Simulation summary

At the B2GP-PLYP-D3(BJ)//ωB97X-D3(BJ) level, the gas-phase dissociative ionization e⁻ + WEtCl5 → WCl5⁺ + C2H5 + 2 e⁻ (remark: not checked against measurements) shows a thermochemical onset at 0 K of 9.49 eV.

At the r2SCAN-D4//ωB97X-D3(BJ) level, electron attachment to an isolated TiCl3(NSi2H6) molecule with dissociation into neutral TiCl3 and the NSi2H6⁻ anion (remark: not checked against measurements) shows a thermochemical onset at 0 K of 0.97 eV.

According to PBE0-D3(BJ)//ωB97X-D3(BJ), the gas-phase dissociative ionization e⁻ + HNEt2 → NEt2 + H⁺ + 2 e⁻ (parent molecule: diethylamine) has a thermochemical onset at 0 K of 17.42 eV.

According to r2SCAN-D4//ωB97X-D3(BJ), dissociative attachment of a free electron to an isolated CrS molecule producing Cr and S⁻ (remark: not checked against measurements) has a thermochemical onset at 0 K of 1.21 eV.

At the ωB97M-V//ωB97X-D3(BJ) level, the gas-phase dissociative electron attachment e⁻ + Co(acac)2 → Co(acac) + acac⁻ (acac: acetylacetonato) (remark: not checked against measurements) shows a thermochemical onset at 0 K of 1.84 eV.

At the B2GP-PLYP-D3(BJ)//ωB97X-D3(BJ) level, the gas-phase dissociative electron attachment e⁻ + SeH(NEtMe) → SeH⁻ + NEtMe (remark: not checked against measurements) shows a thermochemical onset at 0 K of -0.08 eV.

According to CCSD(T)//ωB97X-D3(BJ), electron ionization of gaseous CuF(NH2) with neutral loss of CuF to leave NH2⁺ and 2 free electrons (remark: not checked against measurements) has a thermochemical onset at 0 K of 13.69 eV.

At the B2GP-PLYP-D3(BJ)//ωB97X-D3(BJ) level, the gas-phase dissociative ionization e⁻ + BClBr → BBr + Cl⁺ + 2 e⁻ (remark: not checked against measurements) shows a thermochemical onset at 0 K of 16.51 eV.